Calculated properties

breaking of the silicon–silicon bond in SiF₃-Si(SiH₃)(GeH₃)₂ (a molecular model of SiGe) by the F⁻ ion in water, explicit solvation by 3 further H2O, 1 mol dm⁻³ etchant, by an associative mechanism; LC-ωPBE-D3(BJ)/SMD//B3LYP-D4 (remark: this method missed its lab check; in ωB97M-V/SMD it lies below a neighboring minimum, so is no barrier from that side); TS4 Gibbs energy ΔG referenced to the separate reactants at 25 °C (transfer of hydrogen): 23.2 kJ/mol